Calculated properties

Task: estimate the DFT-PBEsol result for an isolated sheet of ScSbSTe2 (remark: doubtful).
Answer: ionization energy 4.14 eV

Task: estimate the PET-OMAD-S (machine-learned potential) result for HgZnO2 in P3m1.
Answer: volume 14.1 Å³ per atom

Q: What does DFT-PBEsol give for Y2Sc3N5 in R-3m?
A: The lattice constant a is 3.275 Å and the lattice constant c is 40.09 Å.

Task: estimate the WC result for a thin (110)-oriented layer of niobium (thickness ~12 Å, Ta replacing the outermost Nb atoms).
Answer: calculated band gap 0.00 eV

Q: What does RPBE give for zircon-type yttrium orthovanadate (110) (5.0 Å slab)?
A: The calculated smallest direct gap is 3.186 eV.
As measured, bulk YVO4 (I41/amd) has an optical gap of 4.0 eV (approximate absorption edge).

Q: What does revPBE give for the (110) surface of zinc-blende CdSe in F-43m (8.8 Å film) (remark: doubtful: it includes the strain energy of another functional's geometry)?
A: The surface energy is 0.19 J/m².

Q: What does DFT (LDA) give for L10 PdAu (110) (10.0 Å slab)?
A: The calculated band gap is 0.00 eV.

Q: What does PET-OMat-S (machine-learned potential) give for Ta3Ge4Si2 in C2?
A: The shear modulus (Hill average) is 102.8 GPa, the Young's modulus (Hill average) is 254.2 GPa, the Poisson's ratio (Hill average) is 0.236, the longitudinal speed of sound in a polycrystal is 5.364 km/s, the transverse speed of sound in a polycrystal is 3.152 km/s and the elastic Debye temperature is 414.0 K.